Simulation summary

| Crystal | Symmetry | Functional | Largest local moment [μB] | net magnetization [T] | FM stabilisation energy against the most favourable competing order [meV per magnetic atom] |
|---|---|---|---|---|---|
| VSiF6 | P312 | r²SCAN+U | 2.32 | 0.00 | -1 |